{"formula": "H2O* + Cl* → HCl* + OH* on Rh(111)", "xc": "optB88-vdW//rev-vdW-DF2", "remark": "not checked against measurements", "reaction energy at infinite separation of the adsorbed species [eV]": 1.44}
{"formula": "HfCp(NMe2)3 adsorbed on fluorinated monoclinic HfO2(001), with 7.6 bridging F per nm²", "case": "undissociated, 0.95 molecules/nm²", "xc": "RPBE-D3//r2SCAN+rVV10", "remark": "not checked against measurements; one of several forms of this termination; the surface is metastable, as it has a lower form", "E_ads (negative for stable adsorption) [eV]": -1.43}
{"formula": "the reaction IrF6* + Al* → IrF5* + AlF* on Ir(111)", "xc": "r2SCAN+rVV10//rev-vdW-DF2", "remark": "the same calculation in rev-vdW-DF2 missed its lab check; the barrier may be too low, as DFT didn't follow the whole path", "E_act vs. separately adsorbed reactants [eV]": 0.13}
{"formula": "Ta(NH3) adsorbed on N-terminated ε-TaN(10-11)", "xc": "rev-vdW-DF2", "remark": "this method missed its lab check", "formation energy with respect to solid Ta and gas-phase NH3 [eV]": -0.08}
{"formula": "isolated neutral Fe–Cu diatomic system", "case": "lowest state found, head-on (180° c.m. scattering), c.m. energies", "xc": "scalar-relativistic LDA", "remark": "not checked against measurements", "classical turning point at 1 eV [Å]": 1.636, "classical turning point at 3 eV [Å]": 1.548, "classical turning point at 10 eV [Å]": 1.381, "classical turning point at 30 eV [Å]": 1.174, "classical turning point at 100 eV [Å]": 0.940, "classical turning point at 300 eV [Å]": 0.725}
{"formula": "Ga-terminated GaAs(001) capped with HfO2", "case": "O atom (bonded to 4 Hf at 2.08 to 2.31 Å; 2.8 Å into the amorphous HfO2 from the interface) in a stack", "xc": "HSE06 ΔSCF", "remark": "atoms' shifts narrowly missed their lab check; one small model of the interface", "O 1s XPS peak shift towards higher binding energy from the average position inside the amorphous HfO2 [eV]": 0.20}
{"formula": "interstitial C at the asymmetric 86° grain boundary (8 -9 1 5)/(4 -3 -1 -15) in hcp Ru", "case": "site ranked 35 of 84 from the most stable by a learned potential, 0.97 solute atoms per nm²", "xc": "r2SCAN", "remark": "not checked against measurements", "segregation energy vs. lowest-energy bulk site in Ru (E_seg < 0: bound) [eV]": -0.59}
{"formula": "amorphous In-Zn-O with In:Zn = 1:1", "case": "O atom (neighbours Zn at 1.90 Å (which has 4 O), Zn at 1.99 Å (4 O), Zn at 2.01 Å (4 O), Zn at 2.05 Å (4 O); 2.31 Å from the defect) at interstitial H (charge -1; as H on metal; nearest metals Zn at 1.8 Å, In at 1.9 Å, Zn at 2.0 Å, Zn at 3.0 Å and In at 3.1 Å)", "xc": "HSE06 ΔSCF on r2SCAN geometries", "remark": "not checked against measurements; a learned potential made the glass; it may ionize in a larger cell; usually not the lowest form at this charge; without the cell's charged background, about 0.2 eV higher per unit of positive charge", "O 1s chemical shift in binding energy, referenced to the average of all O sites in the defect-free film [eV]": -0.32}
{"formula": "HF/GaN(10-10) (2.0 molecules nm⁻² adsorbed on the clean surface)", "case": "simulation cell with a 0.99 nm² cross-section parallel to the surface", "xc": "rev-vdW-DF2//r2SCAN+rVV10", "vacuum-level shift ΔE_vac from the unmodified surface, with the slab-interior potential as reference [eV]": 0.73}
{"formula": "Si(CH3)3–OSiH3 + H2F3⁻(aq) (Si–O cleavage, low-k SiCOH cluster model)", "case": "plus 3 explicit H2O, etchant conc. 1 M, proceeding associatively on a path other than the lowest found", "xc": "ωB97M-V/SMD//B3LYP-D4", "remark": "this method missed its lab check", "largest free energy barrier at 25 °C measured from the reactants or any preceding minimum [kJ mol⁻¹]": 77.4}
{"formula": "a-In–Ga–Zn–O with cation ratio In:Ga:Zn = 3:1:1", "case": "O atom (bonded to 3 In and 1 Ga; 2.68 Å from the defect) at interstitial H (charge +1; as a hydroxyl; nearest metals In at 2.6 Å, Zn at 2.7 Å, In at 2.7 Å, Ga at 2.7 Å and In at 2.8 Å)", "xc": "r2SCAN", "remark": "such values missed their lab check; a learned potential made the glass", "electric quadrupole coupling constant C_Q of the O-17 nucleus [MHz]": -2.36, "electric field gradient asymmetry parameter": 0.74}
{"formula": "a-In–Ga–Zn–O with cation ratio In:Ga:Zn = 2:2:1", "case": "O atom (bonded to 2 Ga and 1 Zn; 2.74 Å from the defect) at interstitial H (charge -1; as H on metal; nearest metals Ga at 1.7 Å, Zn at 1.8 Å, Zn at 2.7 Å, Ga at 3.0 Å and Ga at 3.1 Å)", "xc": "HSE06 on r2SCAN geometries", "remark": "such values missed their lab check; a learned potential made the glass; usually not the lowest form at this charge", "electric quadrupole coupling constant C_Q of the O-17 nucleus [MHz]": 5.04}